* Hf4Ni7Ge6 [#229]: DFT-r2SCAN zz component of the Hf electric-field-gradient tensor in its principal axis system 28.0 ×10²¹ V/m², asymmetry parameter of the electric field gradient at Hf 0.00, absolute value of the nuclear quadrupole coupling constant of hafnium 2282 MHz, highest zero-field quadrupole resonance frequency of the Hf nuclei 489 MHz, zz component of the Ge electric-field-gradient tensor in its principal axis system 7.30 ×10²¹ V/m², asymmetry parameter of the electric field gradient at Ge 0.00
* YSc2N [#166]: DFT-r2SCAN 4d-projected electron count per Y site in the occupied bands 2.3, yttrium 4d band centre (filled states only, Fermi level at zero) -0.91 eV, 3d-projected electron count per Sc site in the occupied bands 1.6, scandium 3d band centre (filled states only, Fermi level at zero) -2.05 eV, 2p-projected electron count per N site in the occupied bands 4.2, nitrogen 2p band centre (filled states only, Fermi level at zero) -4.11 eV
* La3ZnAl2 [#123]: DFT-r2SCAN mean Bader effective charge QB of La 1.11 e, mean Bader effective charge QB of Zn -1.04 e, mean Bader effective charge QB of Al -1.15 e
* Li3Mn2TiS6 [#12]: DFT-r2SCAN largest sphere-integrated spin magnetisation 3.91 Bohr magnetons
* Sr6PoSe5 [C2/m]: r2SCAN+rVV10 heat of formation -2.26 eV/atom
* La5SbSe4 [#71]: r2SCAN+rVV10 unscreened Drude plasma frequency ħω_p 4.46 eV, minimum Drude plasma frequency over polarization directions 3.85 eV, energy of the lowest-lying plasmon 11.23 eV, solar absorptance of an opaque sample 53 %, visible light transmission (VLT) through a 10 nm film 64 %, spectral width of the indefinite-permittivity range 0.00 eV
* BiInO2 [#194]: DFT-r2SCAN orbital-resolved DOS at EF for Bi 6s (eV⁻¹ per Bi atom) 0.029, orbital-resolved DOS at EF for Bi 6p (eV⁻¹ per Bi atom) 0.38, orbital-resolved DOS at EF for In 5s (eV⁻¹ per In atom) 0.024, orbital-resolved DOS at EF for In 5p (eV⁻¹ per In atom) 0.010, orbital-resolved DOS at EF for O 2p (eV⁻¹ per O atom) 0.027
* CaMg3Ag4 [P4/mmm]: DFT-r2SCAN heat of formation -0.19 eV/atom